Simulation summary

* CoTh2Ge2(20-1) slab in C2/m, no. 12: r²SCAN γ_surf 1.05 J m⁻²
* Be2Zn2MgTe5 in C2, no. 5: a search for surface states (r2SCAN+rVV10) (remark: may differ on a face or cut of like energy) computed energy range of the band gap covered by surface states 0.19 eV, computed intrusion of filled surface bands into the bulk gap 0.00 eV, computed extension of empty surface states into the gap from the conduction band edge 0.19 eV
* W2B in I4/mcm, (103) surface: r²SCAN γ_surf 3.45 J m⁻²
* vaterite-type yttrium borate(010) slab in C2/c, no. 15: r²SCAN VBM depth below vacuum 6.38 eV